Relaxed structures from a DFT study of interstitial Cl at the 1/2⟨110⟩ 60° dislocation in Au (Fm-3m)

They can include metastable forms and reference structures, such as a clean host or a free molecule. Learned potentials proposed many of the starting structures, and made any amorphous part.

The defect in the dipole's cell (Au630Cl), relaxed in PBEsol with the first 420 atoms held:
631
Lattice="43.9403 0 -0.7218 1.2405 28.2963 0.7132 0 0 8.6613" pbc="T T T"
Au 42.462 10.467 -0.264
Au 44.093 12.923 -0.321
Au 37.706 3.279 -0.156
Au 29.203 5.614 -0.243
Au 34.266 5.583 -0.192
Au 24.117 5.735 -0.234
Au 30.933 7.942 -0.177
Au 25.957 8.037 -0.189
Au 40.888 8.031 -0.162
Au 37.557 10.347 -0.157
Au 39.202 12.779 -0.186
Au 40.848 15.215 -0.201
Au 42.473 17.647 -0.219
Au 41.219 1.049 -0.068
Au 39.33 5.637 -0.109
Au 35.922 7.942 -0.146
Au 32.637 10.303 -0.128
Au 27.719 10.375 -0.126
Au 42.842 3.41 -0.025
Au 3.418 10.666 0.269
Au 1.867 8.208 0.388
Au 1.799 15.387 0.369
Au 40.818 26.998 0.543
Au 42.774 22.468 0.58
Au 0.494 5.775 0.713
Au 44.384 24.811 0.692
Au 2.457 1.239 0.805
Au 4.097 3.591 0.917
Au 7.662 1.351 1.085
Au 18.012 1.334 1.193
Au 12.848 1.4 1.218
Au 35.143 3.259 1.212
Au 19.751 3.582 1.217
Au 31.735 5.588 1.218
Au 26.666 5.664 1.198
Au 21.545 5.822 1.233
Au 5.761 5.899 1.224
Au 43.357 8.107 1.224
Au 40.011 10.398 1.245
Au 41.647 12.837 1.196
Au 43.294 15.285 1.17
Au 38.634 0.983 1.28
Au 9.334 3.659 1.262
Au 14.542 3.7 1.284
Au 36.798 5.597 1.295
Au 16.305 5.97 1.303
Au 33.429 7.931 1.283
Au 28.44 7.978 1.257
Au 38.409 7.977 1.301
Au 23.492 8.119 1.263
Au 18.646 8.322 1.307
Au 30.175 10.324 1.317
Au 35.1 10.313 1.308
Au 25.274 10.454 1.323
Au 36.76 12.731 1.304
Au 38.409 15.168 1.304
Au 40.026 17.601 1.315
Au 41.597 20.023 1.274
Au 43.805 1.14 1.448
Au 40.27 3.332 1.357
Au 41.872 5.698 1.374
Au 11.007 5.981 1.366
Au 9.122 8.33 1.445
Au 13.89 8.419 1.369
Au 20.42 10.669 1.357
Au 15.572 10.831 1.417
Au 10.721 10.801 1.496
Au 12.356 13.234 1.533
Au 17.24 13.196 1.471
Au 18.917 15.545 1.533
Au 4.005 22.616 1.545
Au 2.067 27.171 1.468
Au 5.866 10.718 1.619
Au 7.485 13.149 1.627
Au 9.132 15.587 1.625
Au 14.023 15.634 1.564
Au 10.79 18.008 1.618
Au 15.715 18.008 1.606
Au 7.477 20.34 1.625
Au 12.456 20.394 1.639
Au 9.081 22.722 1.625
Au 5.604 24.982 1.56
Au 7.237 27.334 1.633
Au 4.296 8.295 1.67
Au 4.246 15.476 1.737
Au 5.88 17.917 1.686
Au 2.531 20.204 1.712
Au 14.144 22.739 1.703
Au 10.732 25.063 1.705
Au 0.971 10.565 1.813
Au 2.598 13.026 1.765
Au 0.98 17.745 1.847
Au 15.841 25.058 1.786
Au 12.407 27.382 1.825
Au 17.54 27.356 1.858
Au 41.772 24.726 1.986
Au 43.414 27.073 2.108
Au 1.488 3.501 2.22
Au 3.093 5.848 2.314
Au 5.052 1.319 2.366
Au 10.262 1.38 2.627
Au 6.723 3.623 2.591
Au 29.203 5.614 2.644
Au 42.462 10.467 2.623
Au 44.093 12.923 2.566
Au 44.024 20.101 2.555
Au 15.429 1.388 2.66
Au 37.706 3.279 2.731
Au 11.938 3.695 2.737
Au 17.148 3.66 2.698
Au 34.266 5.583 2.695
Au 24.117 5.735 2.653
Au 18.942 5.908 2.709
Au 30.933 7.942 2.711
Au 35.922 7.942 2.741
Au 25.957 8.037 2.698
Au 40.888 8.031 2.725
Au 21.054 8.219 2.725
Au 37.557 10.347 2.73
Au 39.202 12.779 2.701
Au 40.848 15.215 2.687
Au 42.473 17.647 2.668
Au 41.219 1.049 2.819
Au 39.33 5.637 2.779
Au 8.383 5.939 2.796
Au 13.651 5.997 2.784
Au 11.514 8.386 2.846
Au 16.263 8.397 2.781
Au 32.637 10.303 2.759
Au 27.719 10.375 2.761
Au 22.843 10.556 2.78
Au 17.998 10.77 2.828
Au 42.842 3.41 2.863
Au 13.146 10.839 2.897
Au 19.678 13.114 2.891
Au 14.798 13.238 2.943
Au 1.439 22.538 2.922
Au 3.031 24.902 2.941
Au 6.713 8.3 2.967
Au 8.297 10.752 2.992
Au 9.92 13.196 3.019
Au 11.576 15.624 3.033
Au 16.472 15.608 2.99
Au 6.548 22.679 3.028
Au 4.653 27.264 2.984
Au 5.044 13.1 3.134
Au 6.69 15.538 3.118
Au 8.333 17.971 3.086
Au 13.252 18.023 3.052
Au 4.998 20.283 3.091
Au 9.963 20.378 3.069
Au 14.952 20.387 3.098
Au 11.613 22.74 3.112
Au 8.168 25.039 3.072
Au 3.418 10.666 3.156
Au 3.428 17.845 3.199
Au 16.676 22.719 3.165
Au 13.289 25.069 3.204
Au 9.827 27.364 3.191
Au 1.867 8.208 3.275
Au 1.799 15.387 3.256
Au 14.975 27.384 3.3
Au 40.818 26.998 3.43
Au 42.774 22.468 3.467
Au 0.494 5.775 3.6
Au 44.384 24.811 3.579
Au 2.457 1.239 3.692
Au 4.097 3.591 3.804
Au 7.662 1.351 3.972
Au 18.012 1.334 4.08
Au 12.848 1.4 4.105
Au 35.143 3.259 4.099
Au 19.751 3.582 4.104
Au 9.334 3.659 4.149
Au 31.735 5.588 4.105
Au 26.666 5.664 4.085
Au 21.545 5.822 4.12
Au 5.761 5.899 4.111
Au 28.44 7.978 4.144
Au 43.357 8.107 4.111
Au 40.011 10.398 4.132
Au 41.647 12.837 4.083
Au 43.294 15.285 4.057
Au 38.634 0.983 4.167
Au 40.27 3.332 4.244
Au 14.542 3.7 4.171
Au 36.798 5.597 4.182
Au 16.305 5.97 4.191
Au 33.429 7.931 4.17
Au 38.409 7.977 4.188
Au 23.492 8.119 4.15
Au 18.646 8.322 4.194
Au 30.175 10.324 4.204
Au 35.1 10.313 4.195
Au 25.274 10.454 4.21
Au 20.42 10.669 4.245
Au 36.76 12.731 4.191
Au 38.409 15.168 4.191
Au 40.026 17.601 4.202
Au 41.597 20.023 4.161
Au 43.805 1.14 4.335
Au 41.872 5.698 4.261
Au 11.007 5.981 4.253
Au 9.122 8.33 4.332
Au 13.89 8.419 4.257
Au 15.572 10.831 4.304
Au 10.721 10.801 4.383
Au 12.356 13.234 4.42
Au 17.24 13.196 4.358
Au 18.917 15.545 4.42
Au 4.005 22.616 4.433
Au 5.604 24.982 4.447
Au 2.067 27.171 4.355
Au 5.866 10.718 4.506
Au 7.485 13.149 4.514
Au 9.132 15.587 4.512
Au 14.023 15.634 4.451
Au 10.79 18.008 4.505
Au 15.715 18.008 4.493
Au 7.477 20.34 4.512
Au 12.456 20.394 4.526
Au 9.081 22.722 4.512
Au 7.237 27.334 4.52
Au 4.296 8.295 4.557
Au 4.246 15.476 4.624
Au 5.88 17.917 4.573
Au 2.531 20.204 4.599
Au 14.144 22.739 4.59
Au 10.732 25.063 4.592
Au 0.971 10.565 4.7
Au 2.598 13.026 4.652
Au 0.98 17.745 4.734
Au 15.841 25.058 4.673
Au 12.407 27.382 4.712
Au 17.54 27.356 4.746
Au 41.772 24.726 4.873
Au 43.414 27.073 4.996
Au 1.488 3.501 5.107
Au 3.093 5.848 5.201
Au 5.052 1.319 5.253
Au 44.024 20.101 5.442
Au 10.262 1.38 5.514
Au 15.429 1.388 5.547
Au 6.723 3.623 5.478
Au 29.203 5.614 5.531
Au 24.117 5.735 5.54
Au 42.462 10.467 5.51
Au 44.093 12.923 5.453
Au 37.706 3.279 5.618
Au 11.938 3.695 5.624
Au 17.148 3.66 5.586
Au 34.266 5.583 5.582
Au 18.942 5.908 5.596
Au 30.933 7.942 5.598
Au 35.922 7.942 5.628
Au 25.957 8.037 5.586
Au 40.888 8.031 5.612
Au 21.054 8.219 5.612
Au 32.637 10.303 5.647
Au 37.557 10.347 5.617
Au 27.719 10.375 5.648
Au 39.202 12.779 5.588
Au 40.848 15.215 5.574
Au 42.473 17.647 5.555
Au 41.219 1.049 5.706
Au 39.33 5.637 5.666
Au 8.383 5.94 5.683
Au 13.651 5.997 5.671
Au 11.514 8.386 5.733
Au 16.263 8.397 5.668
Au 22.843 10.556 5.667
Au 17.998 10.77 5.715
Au 42.842 3.41 5.75
Au 13.145 10.839 5.784
Au 19.678 13.114 5.778
Au 14.798 13.238 5.83
Au 1.439 22.538 5.809
Au 3.031 24.902 5.828
Au 6.713 8.3 5.855
Au 8.297 10.752 5.879
Au 9.92 13.196 5.906
Au 11.576 15.624 5.92
Au 16.472 15.608 5.877
Au 13.252 18.023 5.939
Au 6.548 22.679 5.916
Au 4.653 27.264 5.871
Au 3.418 10.666 6.043
Au 5.044 13.1 6.021
Au 6.69 15.538 6.005
Au 8.333 17.971 5.973
Au 4.998 20.283 5.978
Au 9.963 20.378 5.956
Au 14.952 20.387 5.985
Au 11.613 22.74 5.999
Au 8.168 25.039 5.959
Au 1.799 15.387 6.143
Au 3.428 17.845 6.086
Au 16.676 22.719 6.052
Au 13.289 25.069 6.091
Au 9.827 27.364 6.078
Au 1.867 8.208 6.162
Au 14.975 27.384 6.187
Au 40.818 26.998 6.317
Au 42.774 22.468 6.354
Au 0.494 5.775 6.487
Au 44.384 24.811 6.466
Au 2.457 1.239 6.579
Au 4.097 3.591 6.692
Au 7.662 1.351 6.859
Au 43.294 15.285 6.944
Au 18.012 1.334 6.968
Au 12.848 1.4 6.992
Au 35.143 3.259 6.987
Au 19.751 3.582 6.991
Au 9.334 3.659 7.037
Au 31.735 5.588 6.992
Au 26.666 5.664 6.973
Au 21.545 5.822 7.007
Au 5.761 5.899 6.998
Au 28.44 7.978 7.031
Au 23.492 8.119 7.038
Au 43.357 8.107 6.999
Au 40.011 10.398 7.019
Au 41.647 12.837 6.971
Au 41.597 20.023 7.048
Au 38.634 0.983 7.053
Au 40.27 3.332 7.131
Au 14.542 3.7 7.058
Au 36.798 5.597 7.069
Au 41.872 5.698 7.149
Au 11.007 5.981 7.14
Au 16.305 5.97 7.078
Au 33.429 7.931 7.057
Au 38.409 7.977 7.075
Au 18.646 8.322 7.081
Au 13.89 8.419 7.144
Au 30.175 10.324 7.091
Au 35.1 10.313 7.083
Au 25.274 10.454 7.098
Au 20.42 10.669 7.131
Au 36.76 12.731 7.079
Au 38.409 15.168 7.079
Au 40.026 17.601 7.09
Au 43.805 1.14 7.223
Au 9.122 8.33 7.219
Au 15.572 10.831 7.191
Au 17.24 13.196 7.245
Au 2.067 27.171 7.242
Au 10.721 10.801 7.27
Au 12.356 13.234 7.307
Au 18.917 15.545 7.307
Au 14.023 15.634 7.338
Au 4.005 22.616 7.32
Au 5.604 24.982 7.334
Au 4.296 8.295 7.444
Au 5.866 10.718 7.393
Au 7.485 13.149 7.402
Au 9.132 15.587 7.399
Au 10.79 18.008 7.392
Au 15.715 18.008 7.38
Au 7.477 20.34 7.399
Au 12.456 20.394 7.413
Au 9.081 22.722 7.399
Au 7.237 27.334 7.407
Au 2.598 13.026 7.539
Au 4.246 15.476 7.511
Au 5.88 17.917 7.461
Au 2.531 20.204 7.486
Au 14.144 22.739 7.477
Au 10.732 25.063 7.479
Au 0.971 10.565 7.586
Au 0.98 17.745 7.621
Au 15.841 25.058 7.56
Au 12.407 27.382 7.599
Au 17.54 27.356 7.633
Au 41.772 24.726 7.76
Au 43.414 27.073 7.883
Au 1.488 3.502 7.994
Au 5.052 1.319 8.14
Au 3.093 5.848 8.088
Au 44.024 20.101 8.33
Au 10.262 1.38 8.401
Au 15.429 1.388 8.434
Au 6.723 3.623 8.365
Au 11.938 3.695 8.511
Au 17.148 3.66 8.472
Au 18.942 5.908 8.483
Au 21.054 8.219 8.499
Au 8.383 5.939 8.569
Au 13.651 5.997 8.558
Au 11.514 8.386 8.62
Au 16.263 8.397 8.555
Au 22.843 10.556 8.554
Au 17.998 10.77 8.602
Au 6.713 8.3 8.741
Au 13.146 10.839 8.671
Au 19.678 13.114 8.665
Au 14.798 13.238 8.717
Au 1.439 22.538 8.695
Au 3.031 24.902 8.715
Au 8.297 10.752 8.766
Au 9.92 13.196 8.793
Au 11.576 15.624 8.807
Au 16.472 15.608 8.764
Au 13.252 18.023 8.826
Au 9.963 20.378 8.843
Au 6.548 22.679 8.802
Au 8.168 25.039 8.846
Au 4.653 27.264 8.757
Au 5.044 13.1 8.908
Au 6.69 15.538 8.892
Au 8.333 17.971 8.86
Au 4.998 20.283 8.865
Au 14.952 20.387 8.872
Au 11.613 22.74 8.886
Au 16.676 22.719 8.939
Au 3.428 17.845 8.973
Au 13.289 25.069 8.977
Au 9.827 27.364 8.965
Au 14.975 27.384 9.074
Au 30.877 0.926 -0.283
Au 25.762 1.056 -0.309
Au 20.598 1.261 -0.281
Au 27.487 3.313 -0.269
Au 22.343 3.492 -0.257
Au 36.053 0.976 -0.232
Au 32.577 3.256 -0.245
Au 29.426 12.712 -0.069
Au 34.319 12.697 -0.108
Au 35.973 15.113 -0.092
Au 37.591 17.541 -0.062
Au 24.539 12.878 -0.039
Au 31.105 15.065 -0.02
Au 26.213 15.196 0.027
Au 32.743 17.484 0.028
Au 39.181 19.978 -0.047
Au 21.35 15.439 0.068
Au 27.875 17.513 0.091
Au 23.027 17.769 0.132
Au 29.526 19.831 0.145
Au 34.356 19.897 0.087
Au 24.74 20.107 0.198
Au 19.869 20.29 0.226
Au 32.785 22.3 0.199
Au 26.633 22.401 0.198
Au 37.646 22.359 0.211
Au 28.698 24.612 0.233
Au 21.63 22.619 0.298
Au 23.486 24.906 0.332
Au 18.382 25.035 0.35
Au 34.058 24.708 0.355
Au 39.194 24.703 0.409
Au 30.434 26.873 0.381
Au 35.646 26.989 0.423
Au 25.267 27.11 0.356
Au 20.106 27.312 0.401
Au 28.322 0.944 1.137
Au 23.178 1.163 1.137
Au 33.43 0.937 1.174
Au 30.026 3.262 1.179
Au 24.921 3.399 1.168
Au 31.877 12.685 1.36
Au 26.978 12.781 1.389
Au 22.107 12.998 1.423
Au 28.657 15.106 1.447
Au 33.54 15.083 1.392
Au 35.167 17.496 1.434
Au 23.781 15.325 1.488
Au 30.322 17.447 1.507
Au 36.774 19.933 1.481
Au 25.451 17.658 1.553
Au 20.6 17.874 1.59
Au 31.927 19.906 1.559
Au 27.143 19.994 1.623
Au 35.203 22.331 1.603
Au 22.319 20.211 1.659
Au 17.414 20.348 1.664
Au 28.977 22.259 1.665
Au 24.143 22.533 1.718
Au 19.158 22.684 1.732
Au 31.252 24.394 1.735
Au 26.083 24.755 1.735
Au 40.176 22.404 1.787
Au 36.639 24.704 1.795
Au 20.918 24.987 1.79
Au 32.948 26.875 1.837
Au 27.85 26.969 1.785
Au 22.678 27.234 1.821
Au 38.237 26.994 1.901
Au 30.872 0.926 2.592
Au 36.052 0.974 2.647
Au 25.752 1.074 2.558
Au 20.598 1.26 2.61
Au 27.486 3.318 2.609
Au 32.577 3.255 2.632
Au 22.344 3.492 2.634
Au 29.427 12.713 2.821
Au 34.32 12.694 2.782
Au 24.539 12.882 2.845
Au 35.974 15.111 2.798
Au 37.592 17.542 2.83
Au 39.179 19.982 2.847
Au 31.106 15.065 2.868
Au 26.212 15.205 2.908
Au 32.744 17.483 2.915
Au 21.351 15.439 2.953
Au 27.876 17.523 2.969
Au 23.028 17.769 3.015
Au 18.159 17.951 3.042
Au 29.538 19.846 3.04
Au 34.356 19.897 2.973
Au 32.783 22.285 2.96
Au 24.742 20.107 3.091
Au 19.868 20.288 3.106
Au 37.632 22.363 3.113
Au 26.637 22.405 3.181
Au 21.624 22.617 3.164
Au 28.694 24.601 3.201
Au 34.053 24.696 3.217
Au 23.488 24.904 3.205
Au 18.382 25.036 3.242
Au 30.411 26.888 3.24
Au 25.265 27.114 3.228
Au 39.193 24.704 3.299
Au 35.644 26.984 3.294
Au 20.106 27.312 3.293
Au 28.338 0.993 4.019
Au 23.19 1.155 4.026
Au 30.366 22.311 4.003
Au 33.487 0.972 4.056
Au 30.035 3.281 4.059
Au 24.924 3.4 4.061
Au 31.877 12.685 4.25
Au 26.978 12.781 4.273
Au 22.105 12.991 4.308
Au 28.654 15.112 4.334
Au 33.54 15.09 4.282
Au 35.165 17.509 4.324
Au 23.774 15.306 4.372
Au 30.323 17.445 4.38
Au 25.44 17.618 4.433
Au 36.757 19.952 4.375
Au 20.594 17.868 4.476
Au 31.936 19.921 4.451
Au 27.147 19.954 4.503
Au 22.295 20.192 4.543
Au 17.416 20.348 4.549
Au 35.117 22.342 4.525
Au 24.048 22.515 4.555
Au 19.158 22.682 4.621
Au 31.463 24.713 4.635
Au 26.106 24.78 4.632
Au 27.834 27.07 4.624
Au 40.171 22.404 4.671
Au 36.623 24.693 4.68
Au 20.937 24.979 4.678
Au 33.09 26.981 4.717
Au 22.688 27.226 4.711
Au 38.237 26.988 4.787
Au 30.937 1 5.484
Au 36.065 0.973 5.538
Au 25.772 1.064 5.459
Au 20.601 1.26 5.495
Au 27.49 3.322 5.504
Au 32.596 3.279 5.525
Au 22.347 3.489 5.52
Au 29.427 12.714 5.705
Au 34.321 12.697 5.668
Au 24.539 12.877 5.733
Au 35.974 15.117 5.685
Au 37.591 17.545 5.714
Au 39.177 19.98 5.729
Au 31.104 15.076 5.754
Au 26.21 15.19 5.797
Au 21.347 15.429 5.841
Au 32.739 17.507 5.803
Au 27.859 17.504 5.862
Au 23.016 17.739 5.904
Au 18.158 17.951 5.931
Au 29.549 19.763 5.917
Au 34.331 19.944 5.866
Au 32.509 22.356 5.94
Au 24.704 20.019 5.97
Au 19.864 20.287 5.997
Au 26.31 22.323 6.027
Au 37.635 22.362 5.99
Cl 28.775 22.477 5.972
Au 21.632 22.613 6.063
Au 34.052 24.672 6.107
Au 23.509 24.887 6.095
Au 18.387 25.035 6.126
Au 28.799 24.962 6.057
Au 30.554 27.043 6.14
Au 25.279 27.114 6.124
Au 39.188 24.702 6.185
Au 35.662 26.977 6.189
Au 20.109 27.311 6.178
Au 28.349 0.981 6.922
Au 23.192 1.155 6.912
Au 24.926 3.396 6.946
Au 33.486 0.975 6.953
Au 30.038 3.279 6.959
Au 31.877 12.687 7.133
Au 26.978 12.777 7.163
Au 22.105 12.989 7.198
Au 28.654 15.104 7.22
Au 33.539 15.095 7.163
Au 35.164 17.512 7.204
Au 23.774 15.302 7.264
Au 30.322 17.436 7.289
Au 25.441 17.611 7.336
Au 31.927 19.925 7.342
Au 36.761 19.945 7.255
Au 20.596 17.871 7.366
Au 27.143 19.95 7.4
Au 22.3 20.198 7.436
Au 17.416 20.349 7.439
Au 35.136 22.33 7.352
Au 24.056 22.528 7.543
Au 19.16 22.683 7.505
Au 31.486 24.707 7.528
Au 26.108 24.781 7.498
Au 40.176 22.405 7.559
Au 36.62 24.69 7.572
Au 20.936 24.98 7.562
Au 33.093 26.985 7.616
Au 27.851 27.053 7.604
Au 22.688 27.227 7.592
Au 38.235 26.988 7.677
Au 30.323 22.304 7.951
Au 18.159 17.952 8.818
